Simulation summary

Calculations on Co2NiMgN in No. 123 with LDA yield a net spin moment of 0.26 μ_B/atom.
With HSE06, we obtain for Nb2VMn3 in No. 123 (+3% biaxial strain in the (110) plane, other dimensions held) a calculated band gap E_g of 0.00 eV.
Calculations on TaWNb2C4 in No. 156 with PET-OMat-S (machine-learned potential) (remark: without LO-TO splitting) yield a highest-frequency Γ mode without LO–TO splitting of 693 cm⁻¹.
With GGA-PBEsol, we obtain for ZnHg4SSeTe3 in No. 8 a volume per atom of 29.8 Å3/atom.
With mBEEF, we obtain for TiNi2Al in No. 123 a formation enthalpy of -0.59 eV atom⁻¹.
Calculations on Mg4ZnSe5 in R3m with DD-RSH-CAM+SOC yield a calculated band gap E_g of 3.70 eV.
Calculations on WRh in No. 51 with GGA-PBEsol yield a mean density of states in a window of roughly ±0.2 eV centred on E_F of 0.715 states/eV per atom, a mean magnitude of the group velocity on the Fermi surface of 5.309 10⁵ m/s, an arithmetic mean of the Voigt and Reuss shear moduli of 163.8 GPa, a VRH-averaged elastic modulus E of 419.9 GPa, a Poisson's ratio (Hill) of 0.282 and a speed of sound (longitudinal, polycrystalline) of 5.725 km s⁻¹.
With r²SCAN, we obtain for SrTa2O6 in No. 12 (+2.4% shear strain between [100] and [010]) a lowest optical phonon frequency at Γ (imaginary shown as negative) of 105.4 cm⁻¹, an average electronic part of the relative permittivity of 3.614 and an orientationally averaged refractive index in the long-wavelength limit of 1.901.
With r²SCAN, we obtain for Ti3Se in No. 63 (on the lattice of Ti3S) a lowest optical phonon frequency at Γ (imaginary shown as negative) of 110.1 cm⁻¹.
Calculations on SrAg2Se2 in No. 139 with MS0 yield a strong-absorption onset (α = 10 μm⁻¹) of 1.970 eV, a reflectance R at λ = 589 nm of 33.35 %, an index of refraction at 589 nm of 3.590, an absorption index k at 589 nm of 0.691, an index of refraction at 193 nm of 2.193 and an absorption index k at 193 nm of 1.947.
Calculations on Ti3Nb3Au2 in No. 155 with PET-MAD-S 1.6 (machine-learned potential) yield an elastic stiffness constant C44 of 79.99 GPa, a Poisson's ratio (Hill) of 0.320, a speed of sound (longitudinal, polycrystalline) of 4.954 km s⁻¹, a transverse acoustic velocity v_T in polycrystalline form of 2.547 km s⁻¹ and a Debye temperature from elastic constants of 329.6 K.
Calculations on MoNi2 in No. 227 (on the lattice of NbNi2) with GGA-PBEsol yield a mean density of states in a window of roughly ±0.2 eV centred on E_F of 1.448 states/eV per atom, a spin polarization near the Fermi level of -0.33 % and a maximum local spin moment of 0.058 μ_B.
Calculations on CdMgSTe in No. 25 with revPBE0 yield a calculated band gap E_g of 2.66 eV.
Calculations on SrCd3O4 in No. 221 (on the lattice of Cd3HgO4) with GGA-PBEsol yield a lowest optical phonon frequency at Γ (imaginary shown as negative) of 94.77 cm⁻¹.
With r²SCAN, we obtain for ScAuO2 in No. 166 an elastic stiffness constant C13 of 113.2 GPa, an elastic stiffness constant C33 of 384.9 GPa, an elastic stiffness constant C44 of 17.49 GPa and a Poisson's ratio (Hill) of 0.367.
Calculations on TaPSe in No. 71 with LDA yield a mean density of states in a window of roughly ±0.4 eV centred on E_F of 0.431 states/eV per atom.
With r²SCAN, we obtain for Cs2NaInBr6 in Fm-3m a calculated band gap E_g of 2.45 eV.
Calculations on LuNi2Si2 in No. 139 (+2% uniaxial strain along [100], other dimensions held) with HSE03+SOC yield a calculated band gap E_g of 0.00 eV.
Calculations on Cd4S3Te in No. 160 with LDA yield a volume per atom of 26.3 Å3/atom.
Calculations on RbBrF2 in R-3m with GGA-PBEsol yield a reciprocal of the direction-averaged inverse hole effective mass of 2.714 m₀, an elastic stiffness constant C11 of 20.73 GPa, an elastic stiffness constant C12 of 11.43 GPa, an elastic stiffness constant C13 of 12.93 GPa and an elastic stiffness constant C33 of 22.93 GPa.
Calculations on Zr2S2SeTe in No. 156 with r²SCAN (remark: doubtful: it includes the strain energy of another functional's geometry) yield a formation enthalpy of -1.56 eV atom⁻¹.
Calculations on ZnO in No. 136 (+2.4% uniaxial strain along [001]) with PET-OMAD-S (machine-learned potential) yield an E_strain of 2.645 meV/atom and a uniaxial stress (+ tensile, − compressive) of 2.909 GPa.
With LDA, we obtain for RbNaLiAs in No. 160 a calculated band gap E_g of 0.00 eV.
With r²SCAN, we obtain for SrAl2Y in No. 225 a bulk resistivity at room temperature of 30.8 μΩ-cm.
Calculations on Sc2Hf3N4 in No. 164 with r²SCAN yield a formation enthalpy of -1.90 eV atom⁻¹.
Calculations on Pt3Cd in Pm-3m with HISS yield a mean density of states in a window of roughly ±0.2 eV centred on E_F of 0.727 states/eV per atom.
Calculations on V3Al in Pm-3n with r2SCAN+SOC yield a net spin moment of 0.44 μ_B/atom.
With AK13, we obtain for Ba2AgAs in No. 160 (remark: doubtful) a reciprocal of the direction-averaged inverse hole effective mass of 2.022 m₀.
Calculations on LiCd2InTe4 in I-42m with optB88-vdW yield a formation enthalpy of -0.62 eV atom⁻¹.
Calculations on FeAl in No. 74 with HSE06 (remark: doubtful: it relaxed to a cell whose proportions differ from the given one's by over 8%) yield a net spin moment of 1.26 μ_B/atom.
Calculations on BeMg3TeS3 in No. 160 with GGA-PBEsol yield a volume per atom of 22.4 Å3/atom.
With r2SCAN-L, we obtain for Sc3AlO in No. 47 a volume per atom of 17.0 Å3/atom.